Computed values

Formula & Symmetry & Case & Theory & Theoretical bandgap energy [eV] \\
\hline
Na2AgNbO4 & I-42m & - & PBEsol & 1.71 \\
CoPtSi4 & P4/mmm, #123 & at 12 GPa & LDA & 0.00 \\